Computed values

Sc$_{4}$Sn$_{3}$ (I$\bar{4}$3d) was studied in r2SCAN, where its imaginary part of the interband dielectric function at 3 eV equals 12 and its imaginary part of the interband dielectric function at 5 eV equals 10.
Rh$_{2}$SiAs (Pmc2$_{1}$) was studied in r2SCAN, where its imaginary part of the interband dielectric function at 3 eV equals 15 and its imaginary part of the interband dielectric function at 5 eV equals 12.
Y$_{2}$NiRhAl (Imm2) was studied in r2SCAN, where its imaginary part of the interband dielectric function at 0.5 eV equals 53, its imaginary part of the interband dielectric function at 0.75 eV equals 44, its imaginary part of the interband dielectric function at 1 eV equals 26, its imaginary part of the interband dielectric function at 1.25 eV equals 23, its imaginary part of the interband dielectric function at 1.5 eV equals 21 and its imaginary part of the interband dielectric function at 2 eV equals 15.
Sc$_{5}$PS$_{5}$ (C2/m) was studied in r2SCAN, where its imaginary part of the interband dielectric function at 3 eV equals 4.3 and its imaginary part of the interband dielectric function at 5 eV equals 7.1.
Within r2SCAN, Mg14ZnAl (P4/mmm) is found to have an imaginary part of the interband dielectric function at 0.5 eV of 123, an imaginary part of the interband dielectric function at 0.75 eV of 87, an imaginary part of the interband dielectric function at 1 eV of 52, an imaginary part of the interband dielectric function at 1.25 eV of 43, an imaginary part of the interband dielectric function at 1.5 eV of 21 and an imaginary part of the interband dielectric function at 2 eV of 9.1.
Within r2SCAN, LaCoP (P63/mmc) is found to have an imaginary part of the interband dielectric function at 0.5 eV of 74, an imaginary part of the interband dielectric function at 0.75 eV of 33, an imaginary part of the interband dielectric function at 1 eV of 31, an imaginary part of the interband dielectric function at 1.25 eV of 21, an imaginary part of the interband dielectric function at 1.5 eV of 18 and an imaginary part of the interband dielectric function at 2 eV of 9.6.
Within r²SCAN+U, Sr$_{3}$Ti$_{2}$NbO$_{9}$ (P$\bar{3}$m1) is found to have an imaginary part of the interband dielectric function at 0.5 eV of 0.47, an imaginary part of the interband dielectric function at 0.75 eV of 0.13, an imaginary part of the interband dielectric function at 1 eV of 0.05, an imaginary part of the interband dielectric function at 1.25 eV of 0.03, an imaginary part of the interband dielectric function at 1.5 eV of 0.02 and an imaginary part of the interband dielectric function at 2 eV of 0.02.
Y$_{8}$As$_{3}$PSe$_{3}$ (R$\bar{3}$m) was studied in r²SCAN+rVV10, where its imaginary part of the interband dielectric function at 0.5 eV equals 41, its imaginary part of the interband dielectric function at 0.75 eV equals 19, its imaginary part of the interband dielectric function at 1 eV equals 17, its imaginary part of the interband dielectric function at 1.25 eV equals 11, its imaginary part of the interband dielectric function at 1.5 eV equals 6.5 and its imaginary part of the interband dielectric function at 2 eV equals 3.3.
Within r2SCAN, CaPd$_{3}$Zn$_{2}$ (P6/mmm) is found to have an imaginary part of the interband dielectric function at 0.5 eV of 19, an imaginary part of the interband dielectric function at 0.75 eV of 9.1, an imaginary part of the interband dielectric function at 1 eV of 11, an imaginary part of the interband dielectric function at 1.25 eV of 30, an imaginary part of the interband dielectric function at 1.5 eV of 23 and an imaginary part of the interband dielectric function at 2 eV of 19.
Ag$_{3}$ZnIn$_{2}$ (C2/c) was studied in r2SCAN, where its imaginary part of the interband dielectric function at 3 eV equals 8.7 and its imaginary part of the interband dielectric function at 5 eV equals 2.3.
Ca$_{2}$Au$_{3}$AlGe$_{4}$ (P$\bar{4}$m2) was studied in r2SCAN, where its imaginary part of the interband dielectric function at 3 eV equals 19 and its imaginary part of the interband dielectric function at 5 eV equals 6.6.
Within r2SCAN, Ta$_{3}$Nb$_{3}$Sb$_{2}$ (Pmm2) is found to have an imaginary part of the interband dielectric function at 3 eV of 21 and an imaginary part of the interband dielectric function at 5 eV of 12.
La$_{2}$Ge$_{2}$Se (R$\bar{3}$m) was studied in r²SCAN+rVV10, where its imaginary part of the interband dielectric function at 0.5 eV equals 35, its imaginary part of the interband dielectric function at 0.75 eV equals 35, its imaginary part of the interband dielectric function at 1 eV equals 25, its imaginary part of the interband dielectric function at 1.25 eV equals 23, its imaginary part of the interband dielectric function at 1.5 eV equals 23 and its imaginary part of the interband dielectric function at 2 eV equals 12.
Within r2SCAN, Pr$_{5}$Co$_{2}$B$_{6}$ (R$\bar{3}$m) is found to have an imaginary part of the interband dielectric function at 0.5 eV of 15, an imaginary part of the interband dielectric function at 0.75 eV of 24, an imaginary part of the interband dielectric function at 1 eV of 24, an imaginary part of the interband dielectric function at 1.25 eV of 22, an imaginary part of the interband dielectric function at 1.5 eV of 25 and an imaginary part of the interband dielectric function at 2 eV of 28.
C14 ErMg$_{2}$ was studied in r2SCAN, where its imaginary part of the interband dielectric function at 0.5 eV equals 121, its imaginary part of the interband dielectric function at 0.75 eV equals 60, its imaginary part of the interband dielectric function at 1 eV equals 34, its imaginary part of the interband dielectric function at 1.25 eV equals 17, its imaginary part of the interband dielectric function at 1.5 eV equals 9.7 and its imaginary part of the interband dielectric function at 2 eV equals 9.0.
Within r2SCAN, PdAuZn6 (C2/m) is found to have an imaginary part of the interband dielectric function at 3 eV of 12 and an imaginary part of the interband dielectric function at 5 eV of 4.8.